Computed values

a-InGaZnO₄ (cooling rate 270 K/ps), O atom (bonded to 1 In and 2 Zn; to 1 In, 1 Ga and 2 Zn without the defect; 3.06 Å from the defect) at an O vacancy (charge +2; the missing O was bonded to 1 In, 1 Ga and 1 Zn; nearest metals In at 2.6 Å, Zn at 2.7 Å, Zn at 2.8 Å, Ga at 2.9 Å and In at 3.1 Å); LAK on r2SCAN geometries (remark: such values missed their lab check; a learned potential made the glass; includes a lasting rearrangement of the glass); C_Q (e²qQ/h) of ¹⁷O 4.00 MHz